Calculated properties

crystal & space group & case & method & remark & result \\
\hline
ScCd3 & P63/mmc, No. 194 & relaxed using the r2SCAN functional & r2SCAN + SOC + Boltzmann transport with a constant mean free path & the same calculation in r2SCAN missed its lab check; the mean Hall coefficient's sign depends on the scattering that is assumed & ordinary weak-field Hall coefficient at 295 K (negative if electron-like) (field along a) -1.61 ×10⁻¹⁰ m³/C; ordinary weak-field Hall coefficient at 295 K (negative if electron-like) (field along c) 6.67 ×10⁻¹⁰ m³/C; ordinary weak-field Hall coefficient at 295 K (negative if electron-like) (averaged over directions) 1.15 ×10⁻¹⁰ m³/C \\
ZrSb & P213, No. 198 & relaxed using the r2SCAN functional & HSE06 + Boltzmann transport with a constant relaxation time & the same calculation in r2SCAN missed its lab check on Hall coefficients for a constant mean free path; the mean Hall coefficient's sign depends on the scattering that is assumed & ordinary weak-field Hall coefficient at 295 K (negative if electron-like) -0.361 ×10⁻¹⁰ m³/C \\
I & Immm, No. 71 & relaxed using the r2SCAN functional, a the shortest axis and c the longest & HSE06 + Boltzmann transport with a constant relaxation time & the same calculation in r2SCAN missed its lab check on Hall coefficients for a constant mean free path; without dispersion, so weakly bound layers or chains may lie too far apart; the lattice has imaginary phonons at 295 K in one or more functionals; a component's sign depends on the scattering that is assumed; so anisotropic that a polycrystal's value can lie far from the mean; numerically unsure, as it hardly conducts in one direction & ordinary weak-field Hall coefficient at 295 K (negative if electron-like) (field along a) 8.42 ×10⁻¹⁰ m³/C; ordinary weak-field Hall coefficient at 295 K (negative if electron-like) (field along b) -0.378 ×10⁻¹⁰ m³/C; ordinary weak-field Hall coefficient at 295 K (negative if electron-like) (field along c) 0.848 ×10⁻¹⁰ m³/C; ordinary weak-field Hall coefficient at 295 K (negative if electron-like) (averaged over directions) 2.96 ×10⁻¹⁰ m³/C \\
L11 PtCu & - & relaxed using the r2SCAN functional & LAK + Boltzmann transport with a constant relaxation time & the same calculation in r2SCAN missed its lab check on Hall coefficients for a constant mean free path; the mean Hall coefficient's sign depends on the scattering that is assumed; so anisotropic that a polycrystal's value can lie far from the mean & ordinary weak-field Hall coefficient at 295 K (negative if electron-like) (field along a) 0.003 ×10⁻¹⁰ m³/C; ordinary weak-field Hall coefficient at 295 K (negative if electron-like) (field along c) 1.38 ×10⁻¹⁰ m³/C; ordinary weak-field Hall coefficient at 295 K (negative if electron-like) (averaged over directions) 0.463 ×10⁻¹⁰ m³/C \\
YRh3 & P63/mmc, No. 194 & relaxed using the r2SCAN functional & PBEsol + Boltzmann transport with a constant relaxation time & the same calculation in r2SCAN missed its lab check on Hall coefficients for a constant mean free path & ordinary weak-field Hall coefficient at 295 K (negative if electron-like) (field along a) -1.43 ×10⁻¹⁰ m³/C; ordinary weak-field Hall coefficient at 295 K (negative if electron-like) (field along c) 2.03 ×10⁻¹⁰ m³/C; ordinary weak-field Hall coefficient at 295 K (negative if electron-like) (averaged over directions) -0.279 ×10⁻¹⁰ m³/C \\
ScRh3C & Pm-3m, No. 221 & relaxed using the r2SCAN functional & PBEsol + Boltzmann transport with a constant relaxation time & the same calculation in r2SCAN missed its lab check on Hall coefficients for a constant mean free path; its Fermi surface is small, so slight doping could change this greatly & ordinary weak-field Hall coefficient at 295 K (negative if electron-like) 150 ×10⁻¹⁰ m³/C \\
LaIr3Ge2 & P6/mmm, No. 191 & relaxed using the r2SCAN functional & LAK + Boltzmann transport with a constant mean free path & the same calculation in r2SCAN missed its lab check; so anisotropic that a polycrystal's value can lie far from the mean & ordinary weak-field Hall coefficient at 295 K (negative if electron-like) (field along a) 2.69 ×10⁻¹⁰ m³/C; ordinary weak-field Hall coefficient at 295 K (negative if electron-like) (field along c) -12.5 ×10⁻¹⁰ m³/C; ordinary weak-field Hall coefficient at 295 K (negative if electron-like) (averaged over directions) -2.38 ×10⁻¹⁰ m³/C \\
thiospinel CuRh2S4 & - & relaxed using the r2SCAN functional & PBEsol + Boltzmann transport with a constant mean free path & the same calculation in r2SCAN missed its lab check; the mean Hall coefficient's sign depends on the scattering that is assumed & ordinary weak-field Hall coefficient at 295 K (negative if electron-like) 1.33 ×10⁻¹⁰ m³/C \\
LaGa2 & P6/mmm, No. 191 & relaxed using the r2SCAN functional & HSE06 + Boltzmann transport with a constant mean free path & the same calculation in r2SCAN missed its lab check; the lattice has imaginary phonons at 295 K in one or more functionals; a component's sign depends on the scattering that is assumed & ordinary weak-field Hall coefficient at 295 K (negative if electron-like) (field along a) 0.454 ×10⁻¹⁰ m³/C; ordinary weak-field Hall coefficient at 295 K (negative if electron-like) (field along c) -0.454 ×10⁻¹⁰ m³/C; ordinary weak-field Hall coefficient at 295 K (negative if electron-like) (averaged over directions) 0.152 ×10⁻¹⁰ m³/C \\
ScIr3B4 & P63/m, No. 176 & relaxed using the r2SCAN functional & r2SCAN + SOC + Boltzmann transport with a constant relaxation time & the same calculation in r2SCAN missed its lab check on Hall coefficients for a constant mean free path & ordinary weak-field Hall coefficient at 295 K (negative if electron-like) (field along a) 46.1 ×10⁻¹⁰ m³/C; ordinary weak-field Hall coefficient at 295 K (negative if electron-like) (field along c) 17.8 ×10⁻¹⁰ m³/C; ordinary weak-field Hall coefficient at 295 K (negative if electron-like) (averaged over directions) 36.7 ×10⁻¹⁰ m³/C \\
famatinite-type Cu3AsSe4 & - & relaxed using the r2SCAN functional & LAK + Boltzmann transport with a constant mean free path & the same calculation in r2SCAN missed its lab check; a component's sign depends on the scattering that is assumed & ordinary weak-field Hall coefficient at 295 K (negative if electron-like) (field along a) 15.8 ×10⁻¹⁰ m³/C; ordinary weak-field Hall coefficient at 295 K (negative if electron-like) (field along c) 3.65 ×10⁻¹⁰ m³/C; ordinary weak-field Hall coefficient at 295 K (negative if electron-like) (averaged over directions) 11.8 ×10⁻¹⁰ m³/C \\
Li13Sn5 & P-3m1, No. 164 & relaxed using the r2SCAN functional & LAK + Boltzmann transport with a constant relaxation time & the same calculation in r2SCAN missed its lab check on Hall coefficients for a constant mean free path; so anisotropic that a polycrystal's value can lie far from the mean & ordinary weak-field Hall coefficient at 295 K (negative if electron-like) (field along a) 3.85 ×10⁻¹⁰ m³/C; ordinary weak-field Hall coefficient at 295 K (negative if electron-like) (field along c) 2.47 ×10⁻¹⁰ m³/C; ordinary weak-field Hall coefficient at 295 K (negative if electron-like) (averaged over directions) 3.40 ×10⁻¹⁰ m³/C \\